First-principles data

TiN(001)/m-HfO2(010)/TiN(001) stack with 3.7 excess O nm⁻² and an interstitial O, 6.9 Å from the electrode's outer plane at interface 1, in the monoclinic HfO2, 9.4×10¹³ per cm²
functional: DFT-HSE06
remark: one site in one model; the defect moves or rebonds away from this site
defect charge q for the Fermi level at that of the electrode: -2 e
Bader electron transfer from the defect to the electrode: -0.83
shortest interatomic distance from the O atom to a bonded neighbor, Hf: 2.010 Å
charge state of the O atom by Bader charge partitioning: -1.33 e